Simulation summary

| formula | system | theory | remark | Bader charge on the reacting O atom in the transition state [e] | Bader charge on the reacting Ru atom in the transition state [e] | Bader charge on the reacting C atom in the transition state [e] |
|---|---|---|---|---|---|---|
| amorphous SiO2 with 4.1 OH/nm² | reaction Ru(tmm)(CO)3 → Ru(tmm)(CO)2* + CO (Ru(tmm)(CO)3 = tricarbonyl(trimethylenemethane)ruthenium) at a full inhibitor layer of (dimethylamino)dimethyl(octyl)silane (bound by SiMe2(nOct)(NMe2) + H* → SiC10H23* + C2H7N; 2.8 per nm²), less one molecule per cell,, 1.45 nm² cell | r2SCAN+rVV10 | an unconfirmed saddle; one patch of a glass that a learned potential made; the reference layer relaxed to a lower form; the slab has a lower form | -1.49 | 0.89 | 1.16 |